Calculated properties

1. Pb2CuO3 (Immm, orthorhombic): MACE-MPA-0 (machine-learned potential) formation energy -0.94 eV per atom
2. Pb3O2Se (I4/mmm): MACE-MPA-0 (machine-learned potential) volume 22.7 Å³ per atom
3. K2PbBr6 (P4/mnc, tetragonal): PBE hole mass (harmonic mean over directions) 1.434 m_e
4. Co2NiCu (Imm2, orthorhombic): EAM (force field) shear modulus (Hill average) 67.26 GPa, Young's modulus (Hill average) 177.7 GPa, Poisson's ratio (Hill average) 0.321, longitudinal speed of sound in a polycrystal 5.369 km/s, transverse speed of sound in a polycrystal 2.757 km/s, elastic Debye temperature 410.1 K
5. YScSi2O7 (C2, monoclinic), under uniaxial strain of +2% in the [100] direction: PET-MAD-S 1.6 (machine-learned potential) energy relative to the unstrained cell 3.502 meV/atom, uniaxial stress, positive in tension 4.630 GPa
6. Al4Te2SeS (P3m1, trigonal): LDA calculated band gap 0.81 eV
7. TiS (titanium monosulfide) (P6_3/mmc, hexagonal), under uniaxial strain of +3% in the [11-20] direction: SevenNet-0 (machine-learned potential) energy relative to the unstrained cell 4.828 meV/atom, uniaxial stress, positive in tension 3.344 GPa
8. ordered Ge0.75Si0.25 (R3m, rhombohedral), -2% (10-10) biaxial strain: PBE volume 22.3 Å³ per atom